Computed values

At the DFT-PBEsol level, NiIr5 in Cmmm (+2% biaxial strain in the (001) plane, other dimensions held) shows a density of states within about 0.2 eV of the Fermi energy of 1.310 states/eV per atom, a strain-induced change in total energy of 24.97 meV per atom and an avg. in-plane stress (+ = tension) of 14.26 GPa.
At the DFT-r2SCAN level, Hf5Ga2Si3 in R-3m shows a formation energy per atom of -0.44 eV atom⁻¹.
At the HSE06+BSE level, FrKLuAgCl6 in F-43m shows a reflectivity R(λ = 589 nm) of 8.650 % and an index of refraction at 589 nm of 1.833.
At the DFT-PBEsol level, Pb2CdSn2S5 in R-3m (+0.5% biaxial strain parallel to (0001)) shows a strain-induced change in total energy of 0.202 meV per atom and an avg. in-plane stress (+ = tension) of 0.444 GPa.
According to DFT-HSE06, TaW3Cu2 in Cmmm (-1.5% [010] uniaxial strain) has a density of states within about 0.2 eV of the Fermi energy of 0.535 states/eV per atom, a strain-induced change in total energy of 2.487 meV per atom and a uniaxial stress (tension positive) of -3.488 GPa.
At the r²SCAN+D3(BJ) level, Pt4S5Te3 in Pm (+4.5% shear strain between [100] and [010]) shows a ⟨d_NN⟩ of 2.459 Å, a shortest Te nearest-neighbour distance of 2.608 Å and a maximum first-shell bond length around tellurium of 2.648 Å.
At the DFT (LDA) level, CdSn2S3 in Cmcm (remark: doubtful: it includes the strain energy of another functional's geometry) shows a formation energy per atom of -0.67 eV atom⁻¹.
At the r²SCAN+D3(BJ) level, C8H32N4O16P4 in I-4 (at 4 GPa) shows a hole eff. mass (directional harmonic avg.) of 5.633 m_0.